Within r²SCAN+D3(BJ), NbS$_2$ (space group R-3m, No. 166) (at 1 GPa) is found to have a cell volume per atom of 19.3 A^3/atom.
NbBiBa$_2$O$_6$ (space group R-3, No. 148) (-1% biaxial strain in the (0001) plane) was studied in r²SCAN+D3(BJ)-ATM, where its strain energy E$_s$ equals 2.300 meV/atom and its mean in-plane stress (negative in compression) equals -2.339 GPa.
CaMgAgY (space group F-43m) was studied in PET-OMat-S (machine-learned potential), where its cell volume per atom equals 26.4 A^3/atom.
Sc$_2$SrO$_4$ (space group Ama2, No. 40) (+0.5% biaxial strain in the (010) plane) was studied in DFT (r2SCAN), where its d$_{max}$ from Sr to its first coordination shell equals 2.754 Å and its ε$_{zz}$ (z normal to the (010) plane) equals -0.491 %.
Mo$_2$V$_5$ (space group I4/mmm, No. 139) (on the lattice of Ta5Mo2) was studied in hybrid DFT (HSE06) (remark: without LO-TO splitting), where its highest phonon wavenumber at q = 0 (without LO–TO splitting) equals 204 cm^-1.
Within hybrid DFT (HSE06), In4N3P (space group Pm) is found to have a cell volume per atom of 17.7 A^3/atom.
Ag4O3 (space group I41/amd) was studied in r²SCAN+D3(BJ)-ATM, where its cell volume per atom equals 16.0 A^3/atom.
Within DFT-LDA, ScSrAs (space group P4/nmm, No. 129) is found to have a cell volume per atom of 26.4 A^3/atom.
CuPt$_3$Ti$_4$ (space group Pmmm, No. 47) was studied in EAM (force field), where its softest optical mode frequency at q = 0 (negative if unstable) equals 68.14 cm^-1.
Within DFT-LDA, NiSrSeO$_6$ (space group P312, No. 149) is found to have a cell volume per atom of 11.8 A^3/atom.
Within PET-OMAD-S (machine-learned potential), AlNbO4 (space group F-43m) is found to have a cell volume per atom of 23.7 A^3/atom.
Within DFT (PBEsol), CuZnScSe3 (space group Cm) is found to have a cell volume per atom of 23.2 A^3/atom.